Simulation summary

Formula & Symmetry & Functional & Result \\
\hline
CsRb4Ca2As3 & I4/mmm & PBE & formation energy from the elements -0.54 eV/atom \\
As$_2$Ga$_6$InSb$_5$ & R3m, No. 160 & PET-OMAD-S (machine-learned potential) & c$_{44}$ 23.13 GPa; polycrystalline Poisson's ratio ν (Hill average) 0.278; empirically predicted hardness H$_V$ 4.008 GPa \\